Calculated properties

Q: What does WC give for hexagonal CsInO₂ (P6₃/mmc)?
A: The electron band mass is 0.28 m0.

Q: What does PBE give for rhombohedral ordered AlP₀.₈₇₅As₀.₁₂₅ (R3)?
A: The electron band mass is 0.16 m0.

Q: What does revPBE+D3(BJ) give for rhombohedral Al₄C₃ (+2.4% uniaxial strain along [1-100])?
A: The electron band mass is 0.32 m0.

Task: estimate the PBE result for ScPb2BiO6 (Fm-3m).
Answer: electron band mass 0.41 m0

Q: What does GLLB-SC give for tetragonal ordered Sn₀.₅Si₀.₅O₂ (I4̄)?
A: The electron band mass is 0.68 m0.

Task: estimate the GLLB-SC result for a 2D sheet of PbO (+0.5% biaxial strain in its plane).
Answer: electron band mass 0.42 m0

Task: estimate the LDA result for trigonal K₂Sn₂AsSb (P3m1) (+2% uniaxial strain along [1-100]) (remark: doubtful: the gap is so narrow that the bands may be inverted).
Answer: electron band mass 0.24 m0

Task: estimate the PBE result for trigonal Lu₂Ge₂O₅ (P3̄m1).
Answer: electron band mass 0.42 m0

Task: estimate the PBEsol result for YScAl2O6 (P21/c) (at 2.5 GPa).
Answer: electron band mass 0.47 m0

Q: What does optB88-vdW give for monoclinic ordered KCl₀.₅Br₀.₅ (C2/m)?
A: The electron band mass is 0.40 m0.

Task: estimate the PBE+SOC result for Cs2CdHgCl6 (Fm-3m).
Answer: electron band mass 0.19 m0

Q: What does PBE give for LaScNb2O8 (C2)?
A: The electron band mass is 1.44 m0.

Q: What does PBE+D3(BJ) give for WMoSTe2Se (Pmn21) (+1.2% biaxial strain in the (010) plane)?
A: The electron band mass is 0.47 m0.

Q: What does LDA give for rhombohedral ordered ZnS₀.₆Se₀.₄ (R3m) (+2.4% uniaxial strain along [1-100])?
A: The electron band mass is 0.14 m0.

Q: What does MS2 give for monoclinic YScGaN₃ (C2/m) (on the lattice of YScAlN3)?
A: The electron band mass is 0.35 m0.

Task: estimate the PBEsol result for rhombohedral Zr₃Si₃N₈ (R3) (+2.4% biaxial strain in the (0001) plane, other dimensions held).
Answer: electron band mass 0.89 m0

Task: estimate the LDA result for CuAu-I Ga₀.₅Al₀.₅As (+1.5% uniaxial strain along [100]).
Answer: electron band mass 0.14 m0

Q: What does r2SCAN give for Na2MoO4 (Fd-3m)?
A: The electron band mass is 4.83 m0.

Q: What does GFN1-xTB (tight binding) give for trigonal AgCuBr₂ (P3m1) (+1.5% biaxial strain in the (0001) plane, other dimensions held)?
A: The electron band mass is 0.54 m0.

Q: What does mBJ give for trigonal ordered Cd₀.₅Zn₀.₅Te (P3m1) (+0.75% biaxial strain in the (0001) plane)?
A: The electron band mass is 0.16 m0.

Q: What does r2SCAN+rVV10 give for tetragonal NaLuBiI (P4/mmm) (remark: doubtful: the gap is so narrow that the bands may be inverted)?
A: The electron band mass is 0.05 m0.

Task: estimate the r2SCAN result for In2SeS (Pmn21) (+1.6% biaxial strain in the (001) plane).
Answer: electron band mass 0.42 m0

Q: What does GFN1-xTB (tight binding) give for trigonal ordered Sn₀.₂Si₀.₈C (P3m1)?
A: The electron band mass is 0.75 m0.

Q: What does PBEsol+D3(BJ) give for Janus SnSSe?
A: The electron band mass is 0.26 m0.

Q: What does PBE give for monoclinic SnGe₂Si₃N₈ (Pm) (+3.6% biaxial strain in the (001) plane)?
A: The electron band mass is 0.34 m0.

Task: estimate the PBEsol result for InGa5P3As3 (Pm).
Answer: electron band mass 0.06 m0

Q: What does PBE+D3(BJ) give for orthorhombic Al₂B₄N₅Sb (Amm2)?
A: The electron band mass is 0.28 m0.

Task: estimate the r2SCAN result for tetragonal SrPbTi₂O₆ (P4/mmm) (-0.75% biaxial strain in the (001) plane) (remark: doubtful).
Answer: electron band mass 0.67 m0

Q: What does LDA give for SnSi5 (C2/m) (+3% biaxial strain in the (100) plane, other dimensions held) (remark: doubtful: the gap is so narrow that the bands may be inverted)?
A: The electron band mass is 0.27 m0.

Task: estimate the PBE result for monoclinic Y₂In₃BP₆ (Cm).
Answer: electron band mass 0.32 m0

Task: estimate the LDA result for a 2D sheet of ordered In₀.₅Ga₀.₅Te (remark: doubtful).
Answer: electron band mass 0.28 m0

Q: What does PBEsol give for monoclinic ordered Hf₀.₅Zr₀.₅O₂ (Pc) (-1% biaxial strain in the (100) plane)?
A: The electron band mass is 1.64 m0.